1. GeMn2 (space group P6_3/mmc): MACE-MPA-0 (machine-learned potential) (remark: without LO-TO splitting) ω_max(Γ) 249 cm-1
2. Ba4GeP (space group P4/mmm): MS-PBEl (remark: doubtful: it includes the strain energy of another functional's geometry) ΔHf -0.7 eV per atom
3. H4Rb4S3Te (space group Cm): MACE-MPA-0+D3(BJ) (machine-learned potential) (remark: without LO-TO splitting) ω_max(Γ) 4101 cm-1
4. Be4O3S (space group Amm2): HSE06 hybrid DFT frequency of the highest optical mode at Γ in the computed cell 921.0 cm-1, mixing energy relative to BeO and BeS in the P42/mnm structure 260.8 meV atom⁻¹
5. zinc oxide (space group P6_3mc), (11-20) in-plane biaxial strain of +0.5%: r2SCAN0 cell volume per atom 12 Å3/atom
6. AlMoNiTi (space group F-43m): PET-OMat-S (machine-learned potential) modulus of rigidity (Hill average) 51.32 GPa, Hill Young's modulus EH 138.6 GPa, C11 208.6 GPa, C12 127.9 GPa, C44 60.29 GPa, polycrystalline Poisson's ratio ν (Hill average) 0.351
7. Hf3NiIr2Cu3Al3 (space group Imm2): r2SCAN meta-GGA ΔHf -0.6 eV per atom
8. CdCu2O8V2Zn (space group C2/m), (001) in-plane biaxial strain of +3%: GGA-PBEsol energy difference ΔE with respect to the unstrained lattice 9.585 meV atom⁻¹, mean biaxial stress (tension positive) 4.420 GPa